DFT results

r2SCAN, harmonic predicts that Ti8C2N3 (R-3m) (element: Ti) has a 1D u_rms(Ti) at 298 K (r2SCAN) of 0.058 angstrom.